First-principles data

Th2PtSn2Ge in Imm2, no spin / r²SCAN+rVV10 / density: 10.72 g/cc / cohesion energy: 5.73 eV per atom / N(E$_{F}$): 0.194 per eV per atom
Sr3ScCrO6 in R-3c / r2SCAN meta-GGA / density: 5.11 g/cc / cohesion energy: 5.87 eV per atom
YReB$_{2}$ in Pnma, #62 / r²SCAN+rVV10 / density: 9.81 g/cc / formation energy with respect to competing phases: -8 meV per atom / cohesion energy: 6.82 eV per atom / N(E$_{F}$): 0.12 per eV per atom
Ba2In2O5 in Ima2 / r2SCAN meta-GGA / density: 6.33 g/cc / formation energy with respect to competing phases: 1 meV per atom / cohesion energy: 4.88 eV per atom